DFT results

Calculations on a freestanding sheet of O1-nickel dioxide (3-layer) with LDA yield a cleavage energy of 0.40 J/m².
Calculations on a (001)-oriented surface of rock-salt ytterbium telluride (slab thickness = 9.3 Å) with r2SCAN (remark: 4f levels left out) yield an ionization energy of 4.84 eV.
Calculations on N-site C in zinc-blende aluminum nitride (1 in every 27 substituted) with PBEsol yield a net spin moment of the cell of 1 μB and a largest spin moment on one atom of 0.328 μB.
With PBEsol, we obtain for cubic Sr<sub>3</sub>Ca<sub>4</sub>La in Im-3m a bulk modulus of 17 GPa.
Calculations on P-site Ge in tetragonal Al<sub>2</sub>PAs in P-4m2 (1 in every 8 substituted) with PBEsol yield a substitution energy of 2.18 eV.
Calculations on a thin (100)-oriented layer of Ni<sub>2</sub>GeSi (about 9 Å thick, with vanadium in place of the outermost germanium) with r2SCAN yield a density of states within about 0.2 eV of the Fermi level of 0.437 states/eV per atom, a spin polarisation near the Fermi level of 31.86 % and a largest spin moment on one atom of 2.009 μB.
Calculations on a neutral vacancy on the Mo sublattice in monoclinic WMoO<sub>6</sub> in Pm (32-atom supercell, referenced to the pure elements) with PBE (remark: doubtful: it includes the strain energy of another functional's geometry) yield a formation energy of 10.17 eV.
Calculations on a neutral Ge-on-Si antisite (site 1 of 5) in triclinic SiGe in P1 (30-atom simulation cell, Ge-rich chemical potentials) with PBEsol yield a formation energy of 0.07 eV.
Calculations on a (100)-oriented surface of orthorhombic Ga<sub>5</sub>NP<sub>3</sub>As in Imm2 (slab thickness = 7.5 Å) with r2SCAN+D4 yield a computed smallest direct gap of 0.786 eV.
With PBEsol, we obtain for a neutral vacancy on the Al sublattice (site 3 of 3) in rhombohedral InAl<sub>3</sub>O<sub>6</sub> in R3 (40-atom host supercell) a mean outward shift of the defect site's first shell of neighbours of 0.199 Å and a largest shift of a host atom of 0.281 Å.
With AM05, we obtain for tetragonal chromium nitride (CrN) in I4/mmm (remark: doubtful) a density of states within about 0.4 eV of the Fermi level of 0.684 states/eV per atom.
Calculations on a (10-10)-oriented surface of hexagonal ZrSiC<sub>2</sub> in P6<sub>3</sub>mc (slab thickness = 8.8 Å) with HSE06@PBE yield an ionization energy of 4.64 eV.